Computed values

Mo4FeCoB4 in P4/m, #83, (110) plane strained biaxially by +2%, remaining dimensions unchanged | MACE-MPA-0 (machine-learned potential) | strain-induced change in total energy: 18.66 meV/atom | average in-plane stress (tensile positive): 13.55 GPa
GeSb2Te4 (GST124) in R-3m, #166, +1% strain applied along the [1-100] axis | GGA-PBEsol | average Poisson strain: -0.412 %